Computed values

## MoCoRh5Ga [Pmmm]
PBEsol+SOC results
remark: doubtful: it includes the strain energy of another functional's geometry
mixing energy relative to MoRh$_6$Ga and MoCo$_6$Ga in the P4/mmm structure: 9.553 meV per atom

## WTlOI4 [C2/m]
rVV10 results
volume per atom: 31.7 Å^3/atom